Simulation summary

CaZn2Al2 (I4/mmm, No. 139)
functional: r²SCAN
ΔEf: -0.34 eV atom⁻¹

CaBeO2 (P3121, No. 152)
functional: r²SCAN
ΔEf: -3.06 eV atom⁻¹